{"compound": "La-doped polar orthorhombic Hf0.5Zr0.5O2 (Pca2₁) with La on 6.25% of cation sites and charge-compensating vacancies on 1.56% of O sites", "system": "zero stress, one Hf15Zr15La2O63 special quasirandom structure (SQS)", "method": "r2SCAN", "remark": "not checked against measurements", "unit-cell parameter a [Å]": 5.298, "unit-cell dimension along the b axis [Å]": 5.078, "cell parameter c [Å]": 5.124}
{"compound": "wurtzite Al0.75Sc0.25N with Zr on 18.8% of the cation sites and compensating vacancies on 6.25% of the cation sites", "system": "stress-free, one quasi-random Al24Sc12Zr9N48 cell", "method": "r2SCAN", "remark": "not checked against measurements", "unit-cell parameter a [Å]": 3.425, "cell parameter c [Å]": 4.702}